the Ga3Ti5(101) surface (space group I4/mcm) (8.9 Å film) was studied in DFT-HSE06 (remark: doubtful: it includes the strain energy of another functional's geometry), where its surface energy γ equals 1.86 J m⁻².

the VScO3(10-11) surface (space group R-3) (8.5 Å film) was studied in DFT (LDA) (remark: doubtful: it includes the strain energy of another functional's geometry), where its surface energy γ equals 2.05 J m⁻².

the AlAg(001) surface (space group Pmmn) (4.7 Å film) was studied in TM (remark: doubtful: it includes the strain energy of another functional's geometry), where its surface energy γ equals 1.68 J m⁻².

Within SOGGA, the (010) surface of HfRh6Al5 (space group Cmmm) (12.6 Å film) (remark: doubtful: it includes the strain energy of another functional's geometry) is found to have a surface energy γ of 2.13 J m⁻².